| compound | space group | method | result |
|---|---|---|---|
| Cs2Bi8Se13 | P21/m | r²SCAN+rVV10 | mean Cs Bader volume 37.4 Å³; mean Bi Bader volume 24.7 Å³; mean Se Bader volume 34.1 Å³ |
| La6Mg23Sb | Fm-3m | r²SCAN | mean La Bader volume 29.6 Å³; mean Mg Bader volume 25.0 Å³; mean Sb Bader volume 42.4 Å³ |
| Pt3AuSn6 | R-3m | r²SCAN | mean Pt Bader volume 24.0 Å³; mean Au Bader volume 24.4 Å³; mean Sn Bader volume 21.1 Å³ |
| PtNiLiO4 | #74 | r²SCAN+U | mean Li Bader volume 3.3 Å³; mean Ni Bader volume 7.7 Å³; mean Pt Bader volume 12.5 Å³; mean O Bader volume 12.6 Å³ |
| SnHf4C2P | #187 | r²SCAN | mean Hf Bader volume 13.0 Å³; mean Sn Bader volume 28.1 Å³; mean C Bader volume 14.6 Å³; mean P Bader volume 20.9 Å³ |
| Ag2NiF6 | P42/mnm | r²SCAN+U | mean Ag Bader volume 15.4 Å³; mean Ni Bader volume 8.7 Å³; mean F Bader volume 13.4 Å³ |
| K3VO(CO3)(O2)2 | Cm | r²SCAN | mean K Bader volume 19.4 Å³; mean V Bader volume 6.5 Å³; mean C Bader volume 3.6 Å³; mean O Bader volume 15.3 Å³ |
| ordered TiTa1.5Nb0.5 | #11 | r²SCAN | mean Ti Bader volume 12.2 Å³; mean Ta Bader volume 20.9 Å³; mean Nb Bader volume 19.8 Å³ |
| Pd2CsCl8 | #10 | r²SCAN+rVV10 | mean Cs Bader volume 37.5 Å³; mean Pd Bader volume 13.3 Å³; mean Cl Bader volume 28.1 Å³ |
| IrMgLa | #62 | r²SCAN | mean La Bader volume 22.4 Å³; mean Mg Bader volume 7.1 Å³; mean Ir Bader volume 37.6 Å³ |
| CaMnSnO4 | Imma | r²SCAN+U | mean Ca Bader volume 13.7 Å³; mean Mn Bader volume 10.6 Å³; mean Sn Bader volume 10.2 Å³; mean O Bader volume 15.3 Å³ |
| PtMg | #123 | r²SCAN | mean Mg Bader volume 5.0 Å³; mean Pt Bader volume 25.9 Å³ |
| Rh2Cs3O4 | #63 | r²SCAN | mean Cs Bader volume 32.9 Å³; mean Rh Bader volume 18.7 Å³; mean O Bader volume 14.1 Å³ |
| CaGe5Br12 | C2/m | r²SCAN+rVV10 | mean Ca Bader volume 13.5 Å³; mean Ge Bader volume 17.6 Å³; mean Br Bader volume 35.8 Å³ |
| NiSiO3 | C2/c | r²SCAN+U | mean Ni Bader volume 9.4 Å³; mean Si Bader volume 2.8 Å³; mean O Bader volume 13.8 Å³ |
| AuPd5P | #123 | r²SCAN | mean Pd Bader volume 15.5 Å³; mean Au Bader volume 17.9 Å³; mean P Bader volume 11.9 Å³ |
| Mn4ZrAs2 | #136 | r²SCAN | mean Zr Bader volume 15.4 Å³; mean Mn Bader volume 12.3 Å³; mean As Bader volume 20.1 Å³ |
| OsTl3Cl7 | #8 | r²SCAN+rVV10 | mean Tl Bader volume 31.8 Å³; mean Os Bader volume 13.8 Å³; mean Cl Bader volume 28.8 Å³ |
| SrAs | #187 | r²SCAN+rVV10 | mean Sr Bader volume 21.0 Å³; mean As Bader volume 40.3 Å³ |
| Ti5ScC6 | #12 | r²SCAN | mean Sc Bader volume 8.4 Å³; mean Ti Bader volume 7.9 Å³; mean C Bader volume 13.0 Å³ |
| Cs2Cd2O3 | P21/c | r²SCAN | mean Cs Bader volume 31.4 Å³; mean Cd Bader volume 17.3 Å³; mean O Bader volume 15.8 Å³ |
| AlZnIrHf | #216 | r²SCAN | mean Hf Bader volume 12.8 Å³; mean Ir Bader volume 27.9 Å³; mean Zn Bader volume 14.4 Å³; mean Al Bader volume 7.6 Å³ |
| GaH4Br | #1 | r²SCAN+rVV10 | mean Ga Bader volume 28.1 Å³; mean H Bader volume 9.8 Å³; mean Br Bader volume 35.9 Å³ |
| Ce2SeF4 | #166 | r²SCAN+U | mean Ce Bader volume 17.5 Å³; mean Se Bader volume 32.1 Å³; mean F Bader volume 12.0 Å³ |
| AgSb2F11 | #140 | r²SCAN | mean Ag Bader volume 20.5 Å³; mean Sb Bader volume 8.3 Å³; mean F Bader volume 15.1 Å³ |
| Ti2IrPdCu2In2 | P-4m2 | r²SCAN | mean Ti Bader volume 10.3 Å³; mean Ir Bader volume 22.8 Å³; mean Pd Bader volume 20.1 Å³; mean Cu Bader volume 14.2 Å³; mean In Bader volume 16.4 Å³ |
| FeCd2Na3O6 | #12 | r²SCAN+U | mean Na Bader volume 8.1 Å³; mean Cd Bader volume 14.5 Å³; mean Fe Bader volume 6.6 Å³; mean O Bader volume 13.9 Å³ |
| V3MnS6 | #182 | r²SCAN | mean Mn Bader volume 10.9 Å³; mean V Bader volume 9.3 Å³; mean S Bader volume 21.8 Å³ |
| Zr6CN | P-31c | r²SCAN | mean Zr Bader volume 20.4 Å³; mean C Bader volume 15.1 Å³; mean N Bader volume 12.5 Å³ |
| Ni7Zr2 | #12 | r²SCAN | mean Zr Bader volume 12.9 Å³; mean Ni Bader volume 12.6 Å³ |
| RuY7I12 | #148 | r²SCAN+rVV10 | mean Y Bader volume 17.2 Å³; mean Ru Bader volume 39.4 Å³; mean I Bader volume 48.0 Å³ |
| Al4Ag6Sr | #187 | r²SCAN | mean Sr Bader volume 19.4 Å³; mean Ag Bader volume 23.1 Å³; mean Al Bader volume 12.9 Å³ |